r2SCAN run on Hf2GeN in P63/mmc finished: formation enthalpy = -1.19 eV per atom
r2SCAN run on Cs6K3Al3H4F14 in Immm finished: formation enthalpy = -2.76 eV per atom
r2SCAN+rVV10 run on (111) CaPtBi surface in F-43m finished: specific surface energy = 0.93 J m⁻²
PBE0 run on Tl3PaF8 in I4/mcm finished: calculated minimum direct band gap = 5.41 eV, ρ_calc = 6.99 g/cm³
HSE06 run on indium arsenate (InAsO4) in Cmcm finished: calculated minimum direct band gap = 3.67 eV
HSE06 run on barium indium niobate (Ba2InNbO6) in Fm-3m finished: calculated minimum direct band gap = 5.17 eV
r2SCAN run on WMn2B4 in Immm finished: shear modulus μ = 210 GPa, Young's modulus = 503 GPa
r2SCAN run on ordered Mg0.5Zn0.5Te0.5Se0.5 in R3m finished: electronic contribution to the dielectric constant from r2SCAN = 5.88
r2SCAN+rVV10 run on (114) CsYTe4 surface in I4/mcm (remark: may be polar) finished: specific surface energy = 0.45 J m⁻²
r2SCAN run on ZnGa2SnN4 in I-4 finished: calculated bandgap energy = 1.13 eV
r2SCAN+rVV10 run on LiCuAl2Se4 in P2221 finished: shear modulus μ = 25 GPa, Young's modulus = 66 GPa
r2SCAN run on NiPd3 in P4/nmm, interstitial H finished: single-atom hydrogen binding energy in the host = 0.06 eV, ΔV_rel(H_i) = 3.7 Å^3, net cell magnetic moment change ΔM for one added H atom = -0.91 μ_B, total moment difference M_tot(host) − M_tot(host + one H atom) = 0.91 μ_B
r2SCAN run on Ag2O(SO4)2 in I41md finished: shear modulus μ = 7 GPa, Young's modulus = 18 GPa
HSEsol run on CaCd15Ge15SiAs32 in P1 finished: ρ_calc = 5.48 g/cm³, decomposition energy ΔEd (compound minus competing phases) = 51 meV per atom
r2SCAN+rVV10 run on CrVO4-type indium vanadate finished: shear modulus μ = 45 GPa, Young's modulus = 116 GPa
r2SCAN+rVV10 run on LaTh3C4 in Cm finished: formation enthalpy = -0.33 eV per atom